Computed values

Compound, Space group, Case, Functional, Result
silicon(IV) oxide, P6_522, -0.75% uniaxial strain parallel to [0001], DFT-PBEsol, strain-induced change in total energy 0.313 meV/atom; applied uniaxial stress (σ > 0 for tension) -0.630 GPa
BaSrSb4O12, P2/m, "-2.25% (001) biaxial strain, out-of-plane dimension fixed", MACE-MPA-0 (machine-learned potential), strain-induced change in total energy 15.69 meV/atom; half-trace of the in-plane stress tensor (compression negative) -7.404 GPa
InGaPAs, R3m, biaxially strained by +1.5% in the (0001) plane, MACE-MPA-0 (machine-learned potential), strain-induced change in total energy 4.654 meV/atom; half-trace of the in-plane stress tensor (compression negative) 1.919 GPa
Pt3PdGeSi3, Pm, +4.5% biaxial strain in the (100) plane, PET-OMat-S (machine-learned potential), strain-induced change in total energy 28.33 meV/atom; half-trace of the in-plane stress tensor (compression negative) 6.099 GPa
WMoO6, P21/m, "+1.5% biaxial strain in the (001) plane, other dimensions held", rev-vdW-DF2, strain-induced change in total energy 5.021 meV/atom; half-trace of the in-plane stress tensor (compression negative) 4.467 GPa
Li2TaNbO6, I4mm, biaxially strained by +0.75% in the (001) plane, PET-OMat-S+D3(BJ) (machine-learned potential), strain-induced change in total energy 1.087 meV/atom; half-trace of the in-plane stress tensor (compression negative) 1.889 GPa
YSc3InN5, R3m, biaxially strained by +3.6% in the (0001) plane, SevenNet-0 (machine-learned potential), strain-induced change in total energy 33.60 meV/atom; half-trace of the in-plane stress tensor (compression negative) 11.62 GPa
In5GaAs6, Cm, +4.5% [001]/[010] shear strain, DFT-PBEsol, strain-induced change in total energy 5.067 meV/atom; shear stress τ 1.329 GPa